formula	space group	theory	remark	result
two-layer CdCl2 slab	-	r²SCAN+rVV10	this method failed a lab check: normal stiffness	out-of-plane interlayer force constant per unit area 40.8 GPa/nm
cubic GeTe(111)/Li3P(0001) heterostructure	-	r²SCAN+rVV10 with HSE06 band edges	-	VBO (film relative to the substrate) 0.763 eV; CBO (film relative to the substrate) -0.240 eV
S1 Se2 Zn3	Cc	HSE06 with spin-orbit coupling where it matters, at 300 K	-	HSE06 electron DOS mass 0.16 m_e
Rh2P(100)/TiN(100)	-	r²SCAN+rVV10	-	work of interfacial separation 2.90 J m⁻²; smallest cross-interface atomic separation 2.20 Å; contact potential 1.96 eV
GaAs(110)/CaIn2P2(10-10)	-	r²SCAN+rVV10	-	work of interfacial separation 0.351 J m⁻²; smallest cross-interface atomic separation 2.78 Å; interfacial dipole energy 0.363 eV
Pt(100)/Cu2CdSiTe4(001) stack	-	r²SCAN+rVV10 with HSE06 band edges	this method failed a lab check: a barrier's change between two metals on one substrate	barrier height Φ_Bn 0.796 eV; barrier height Φ_Bp 0.344 eV
P63/mmc Sm(0001) on R3m BaTiO3(11-20)	-	r²SCAN+rVV10 with HSE06 band edges	this method failed a lab check: a barrier's change between two metals on one substrate; 4f levels left out	barrier height Φ_Bn 0.223 eV; barrier height Φ_Bp 3.44 eV
Ba2TiSi2O8(100)/WSe2(0001)	-	r²SCAN+rVV10	-	work of interfacial separation 0.273 J m⁻²; smallest cross-interface atomic separation 2.96 Å; interfacial dipole energy -0.356 eV
Nb2O5(001)/monoclinic BiVO4(110)	-	r²SCAN+rVV10	-	work of interfacial separation 0.818 J m⁻²; smallest cross-interface atomic separation 2.03 Å; interfacial dipole energy 1.12 eV
Sr3Ru electrode on a-HfO2	-	r²SCAN	a learned potential made the glass; this method failed a lab check: effective work function on HfO₂	eWF 3.21 eV
monolayer YOBr stacked on monolayer SnS2	-	r²SCAN+rVV10	-	binding energy per unit area 11.0 meV/Å^2; separation between the two sheets 3.50 Å; interface dipole potential step -0.0488 eV
Sb2S3(100)/Si(100)	-	r²SCAN+rVV10	-	smallest cross-interface atomic separation 2.28 Å; interfacial dipole energy -0.0497 eV